hexagonal Rh9Hf3Y3Si2 [P-62m, hexagonal] by DFT-r2SCAN => elastic stiffness C11 268 GPa, elastic stiffness C12 106 GPa, elastic stiffness C13 130 GPa, elastic stiffness C33 274 GPa, elastic stiffness C44 75.5 GPa
SrGa2SiO6 [C2/c] by DFT-r2SCAN => ΔEf -2.6 eV atom⁻¹
orthorhombic thallous formate [Pnna, orthorhombic] by r2SCAN shifted to the HSE06 gap => RI at 589 nm (along a) 1.90, b-axis refractive index at 589 nm 1.85, RI at 589 nm (along c) 1.92
LiLa4CuO8 [Cmmm] by r2SCAN shifted to the HSE06 gap => energy at which direct absorption first reaches 1 per micrometre 2.91 eV, calculated onset–gap separation (E_onset − E_gap) 0.27 eV, energy at which direct absorption first reaches 10 per micrometre 3.80 eV, direct contribution to the absorption coefficient at 589 nm 0.00 per μm, theoretical maximum power conversion efficiency of a 0.5 μm thick solar cell from direct absorption 4.6 %